- AgGaO₈Se₂ (C2/m), (001) face: r2SCAN (remark: may be polar) specific surface energy 0.9 J/m²
- indium gallium oxide (In₂Ga₄O₉) (C2/m), temperature: 900, bands: hse06, carriers: electrons, doping: 19: phonons at Γ and the response to a field (r2SCAN) static relative permittivity supplied to AMSET 10.5, effective polar optical phonon energy 66 meV
- copper scandium sulfide (CuSc₅S₈) (F4̄3m): r2SCAN static k value 15
- calcium gallium nitride (Ca₃GaN₃) (P6₃/m): r2SCAN formation energy -1.0 eV per atom
- lithium copper indium selenide (LiCuIn₂Se₄) (I4̄): AMSET without the carriers' screening of phonons (r2SCAN's bands fitted to HSE06's, with spin-orbit coupling) AMSET electron drift mobility at T = 900 K 84 cm2/V·s, maximum n-type power factor at 900 K (AMSET) 5.9 μW/(cm K²), AMSET thermopower at n = 10¹⁹ cm⁻³ and T = 900 K -219 μV K⁻¹, maximum n-type thermoelectric figure of merit at 900 K for an assumed κ_L 0.41, AMSET electron mobility along the second-best axis at 900 K 86 cm2/V·s, intrinsic electron–polar-phonon scattering rate at 900 K 99.5 per ps
- copper silicide (Cu₈Si) (I4/mmm): r2SCAN formation energy 0.0 eV per atom
- cadmium ferrite (CdFe₂O₄): Boltzmann equation in r2SCAN+U (remark: without scattering by spins) κ_lat anisotropy ratio (max/min) at 300 K from BTE calculations using r2SCAN with a Hubbard U correction 1.00, lowest directional κ_L at 300 K (r2SCAN+U, phonon BTE) 10.24 W/m-K, average lattice thermal conductivity at 300 K (r2SCAN+U) 10.2 W/m-K
- zinc beryllium telluride (Zn₃BeTe₄) (P4̄3m), element: Te: PBEsol, harmonic PBEsol rms displacement of Te along one axis at 298 K 0.1019 Å
- Ag2InGaTe4 (I-4): perturbation theory (r2SCAN) high-frequency dielectric constant ε_∞ used in the AMSET calculation 9.9
- tricalcium aluminate (Ca₃Al₂O₆) (I4/mmm): r2SCAN formation energy -3.3 eV per atom; vs measured: Ca3Al2O6 (Pa-3): formation enthalpy -3587.8 kJ/mol (298.15 K)
- Zn2AlO2N (Cmc21), temperature: 300, grain: 20, mass of: Al, mass: 65.4: Boltzmann equation in r2SCAN, with Al's mass set to 65.4 mean LTC at 300 K and 20 nm grain size from BTE calculations with the r2SCAN meta-GGA after changing one element's atomic mass 5.64 W/m-K
- InNi₂O₆Sb (R3): r2SCAN+DMFT at 600 K with no U on the anions threshold energy hν for an absorption coefficient of 5 per μm (insulator, DMFT) 2.9 eV, DMFT-calculated solar absorptivity of the insulator at a film thickness of 200 nm 21 %, DMFT-calculated linear absorption coefficient for 633 nm light 0.9 per μm, R(633 nm) from DMFT 15 %
- pyrite-type PbO2 (Pa-3): r2SCAN density 10.24 g/cm^3, energy above the lowest-energy combination of other phases 34 meV per atom, cohesive energy (E_coh) 3.72 eV per atom, density of states at the Fermi level 0.05 per eV per atom; vs measured: PbO2 (P42/mnm): density 9.4 g/cm³ (298 K); PbO2 (rutile, P42/mnm): cohesive energy 232.3 kcal/mol
- K2HgSnSe4 (I-42m), (110) surface: r2SCAN+rVV10 specific surface energy 0.3 J/m²
- magnesium hafnium nitride (MgHf₂N₃) (Immm), (150) face: r2SCAN specific surface energy 1.9 J/m²
- ordered Hf₀.₈Zr₀.₂N (R3m): anisotropic Eliashberg theory in PBEsol T_c obtained by solving the anisotropic Eliashberg equations 12.6 K
- double perovskite Sr2AlTaO6 (Fm-3m): a fit to the RPA's screening (on r2SCAN's bands) inverse screening length μ 1.47 Å⁻¹
- skutterudite Co₂Ge₃S₃: r2SCAN atomic volume 16 A^3/atom
- wurtzite magnesium telluride (P6₃mc): an optimally tuned hybrid (PBE-based, with a spin-orbit correction) offset of the lowest direct gap above the band gap, calculated with the optimally tuned hybrid 0.00 eV
- Ba₂O₆SrTe (R3̄), wavelength: 172: HSE06 with independent particles, at long wavelengths n(0) (HSE06, IPA) 1.85, static-limit birefringence Δn(0) at the HSE06 independent-particle level 0.011
- calcium metavanadate (CaV₂O₆) (C2/m): HSE06 lattice thermal conductivity along the most conductive direction at 300 K from the Boltzmann transport equation with HSE06 5.83 W/m-K
- intermetallic YNi₄In₆ (P6̄m2), spin-orbit: if heavy: r2SCAN logarithmic moment ω_log of the Eliashberg spectral function at the r2SCAN level, after any spin-orbit correction 10.8 meV, defect-free London length λ_L calculated with r2SCAN, including the spin-orbit correction if any 53 nm, coherence length ξ of the defect-free superconductor from r2SCAN, with any correction for spin-orbit interaction 2525 nm, product λ⟨ω²⟩ of EPC constant and mean square phonon frequency 74.4 meV²
- scheelite-type BaWO4 (I41/a): the Bethe-Salpeter equation for an X-ray absorption spectrum (on r2SCAN's bands) X-ray absorption cross section at the first maximum of the oxygen K edge from the Bethe–Salpeter equation 2.77 Mb
- BCu₂GaSe₄ (I4̄): PBEsol, with HSE06's band energies n-type weighted mobility 91 cm2/V·s, c-axis electron mobility (tetragonal, trigonal or hexagonal) 1400 cm2/V·s
- cesium ozonide (CsO₃) (P2₁/c): HSE06 theoretical bandgap energy 3.3 eV
- scandium indium selenide (ScInSe₂) (R3̄m): r2SCAN+rVV10 atomic volume 25 A^3/atom
- barium digermanate (BaGe₂O₅) (Cmce): r2SCAN atomic volume 12 A^3/atom
- lanthanum copper silicide (LaCuSi) (P6₃/mmc), (101̄2) face: r2SCAN specific surface energy 1.1 J/m²
- vanadium boride (VB₃) (C2/m): phonons alone in r2SCAN, at 300 K electron mean free path λ at 300 K (r2SCAN, with any SOC correction) 18.1 nm, electron-phonon resistivity ρ_e-ph at T = 300 K 14.28 μΩ-cm
- K2SnS3 (P-1): r2SCAN formation energy -1.1 eV per atom
- yttrium indium selenide (Y₄InSe₃) (I4/mmm): r2SCAN r2SCAN resistivity of a square wire of width 8 nm at 300 K, including any spin-orbit correction 63.0 μΩ-cm, Drude momentum relaxation time of electrons at 300 K in r2SCAN, with any spin-orbit coupling correction included 16.3 fs, r2SCAN Ziman electron-phonon resistivity at 77 K, SOC-corrected where applicable 5.05 μΩ-cm, unscreened plasma frequency (r2SCAN, spin-orbit corrected where applicable) 3.14 eV, phonon-limited TCR at 300 K (r2SCAN, including any SOC correction) 0.356 % per K, resistivity anisotropy ρ_max/ρ_min 1.07
- tin sesquisulfide (Sn₂S₃) (P3̄m1): Eliashberg theory (on r2SCAN's linear response, with PBEsol's spin-orbit correction) electronic heat capacity coefficient calculated with r2SCAN, after any correction for spin-orbit interaction 3.02 mJ/(mol K²), r2SCAN superconducting critical temperature from the anisotropic Eliashberg equations with any spin–orbit coupling (SOC) correction applied 1.0 K, electron-phonon mass enhancement parameter λ 0.547, isotropic Eliashberg T_c (r2SCAN, SOC-corrected where applicable) 0.7 K, r2SCAN Fermi-surface spread of the superconducting gap Δ_k, including any spin-orbit correction 124 %, defect-free London length λ_L calculated with r2SCAN, including the spin-orbit correction if any 136 nm